Q: What does PET-OMat-S (machine-learned potential) give for MnGa2Al6 (space group P-62m, #189) (ordered P-62m structure with 67% unlike-atom pairs) (remark: not the ground state)?
A: The volume is 15.8 Å³ per atom.

Task: estimate the DFT (PBEsol) result for Cs2PdH6 (space group Fm-3m) (remark: doubtful).
Answer: hole mass (harmonic mean over directions) 1.780 m_e